DFT results

formula  case  method  remark  shortest bond from adsorbate Mo to surface Ge [Å]  shortest bond from adsorbate Cl to surface Ge [Å]  shortest bond from adsorbate Cl to surface Si [Å]  largest change in Mo-Cl bond length on adsorption [Å]
MoCl5/Si0.5Ge0.5(100) adsorption system, clean p(2×2) substrate with buckled dimers  molecularly adsorbed at 0.82 per nm²  r²SCAN+rVV10  the gap nearly closes, so it's sensitive to the cell and method; one random arrangement of the alloy; at best metastable, as a reacted form is lower in r2SCAN+rVV10  2.67  2.23  2.19  0.413